Calculated properties

Fe1 Ge1 O2 (space group P4/nmm); r2SCAN+rVV10 (remark: not the ground state); total magnetic moment per atom 1.00 μB/atom